| crystal | symmetry | functional | remark | ΔEf [eV per atom] |
|---|---|---|---|---|
| rhombohedral Cu1 La1 Rh1 Zn1 | R3m, no. 160 | DFT-PBEsol | - | -0.40 |
| CoPtSe4 | P2/m | DFT-PBEsol | doubtful: it includes the strain energy of another functional's geometry | -0.38 |
| monoclinic Ga1 In3 O16 V4 | C2, no. 5 | DFT-r2SCAN | - | -2.27 |
| monoclinic In2 Sb4 Te9 | Cm, no. 8 | vdW-DF | doubtful: it includes the strain energy of another functional's geometry | -0.10 |